First-principles data

We ran HSE06 hybrid DFT on tetragonal Rb$_{2}$CuAsSe$_{4}$ [I-4, No. 82] and found that its formation energy per atom is -0.69 eV/atom.
We ran r2SCAN meta-GGA on La15Ge9O [P63mc] and found that its formation energy per atom is -1.03 eV/atom.
When TiW5Ge2 [Pmma] is calculated with r2SCAN meta-GGA, the formation energy per atom is -0.03 eV/atom.
When ThCu2As2 [P-3m1] is calculated with r2SCAN meta-GGA, the formation energy per atom is -0.75 eV/atom.
When Ca6ZrO8 [Cmc21] is calculated with r2SCAN meta-GGA, the formation energy per atom is -3.28 eV/atom.
When orthorhombic CoTi$_{2}$Ta$_{3}$O$_{12}$ [Cmm2, No. 35] is calculated with r2SCAN meta-GGA, the formation energy per atom is -2.95 eV/atom.
We ran r2SCAN meta-GGA on RbGeB3O7 [Pna21] and found that its formation energy per atom is -2.40 eV/atom.
When orthorhombic Mn$_{5}$Rh$_{4}$Au$_{4}$Sn [Pmmn, No. 59] is calculated with r2SCAN meta-GGA, the formation energy per atom is -0.40 eV/atom.
When monoclinic Cd$_{2}$Zn$_{2}$PSeSBr [Pc, No. 7] is calculated with r2SCAN meta-GGA, the formation energy per atom is -0.68 eV/atom.
We ran r2SCAN meta-GGA on rhombohedral LiZn$_{2}$VMoO$_{8}$ [R3, No. 146] and found that its formation energy per atom is -2.12 eV/atom.
We ran r2SCAN+rVV10 on tetragonal Na$_{2}$ZnSi$_{5}$ [I-42d, No. 122] and found that its formation energy per atom is -0.04 eV/atom.
We ran r2SCAN meta-GGA on orthorhombic CsRhAuGe$_{2}$ [F222, No. 22] and found that its formation energy per atom is -0.27 eV/atom.